DFT results

## GaHfNi (P-62m, #189), uniaxial strain ε = +2% along [0001]
MACE-MPA-0 (machine-learned potential) results
strain energy Es: 1.167 meV/atom
uniaxial tensile stress (negative in compression): 1.163 GPa

## B2CoFe (Amm2, #38), ε_biax = +3% in the (100) plane
PBEsol results
remark: doubtful
strain energy Es: 15.81 meV/atom

## Ga3In5SSe7 (P3m1, #156), ε_biax = +0.8% in the (0001) plane
MACE-MPA-0+D3(BJ) (machine-learned potential) results
strain energy Es: 1.050 meV/atom
average in-plane normal stress (+ tensile, − compressive): 0.744 GPa

## D024 Pt3Ti (P6_3/mmc, #194), ε_biax = +1% in the (0001) plane
PET-OMAD-S (machine-learned potential) results
strain energy Es: 3.990 meV/atom
average in-plane normal stress (+ tensile, − compressive): 4.215 GPa